According to HSEsol, CsLaZnTe3 in Cmcm has a computed minimum direct band gap of 2.23 eV, a computed E_gap with SO coupling of 1.96 eV, a ρ_calc of 5.23 g/cm^3 and an energy above the convex hull of competing phases of 1 meV per atom. In the lab, CsLaZnTe3 (Cmcm) shows a band gap of 2.12 eV (orthorhombic, approximate) and a density of 5.248 g/cm³ (orthorhombic, 153 K, calculated from X-ray cell).
At the HSE06+D3 level, Sb2Te3 (diantimony tritelluride) in Pnma shows a computed minimum direct band gap of 0.91 eV, a computed E_gap with SO coupling of 0.53 eV, a ρ_calc of 6.81 g/cm^3 and an energy above the convex hull of competing phases of 34 meV per atom. When Sb2Te3 (R-3m) is measured, the density is 6.49 g/cm³. When Sb2Te3 (rhombohedral, R-3m) is measured, the band gap is 0.3 eV.